Computed values

KAgGe2H6 (Pm) | HSE06 hybrid DFT | mean distance from the Ag site to its 9 nearest neighbours: 2.816 Å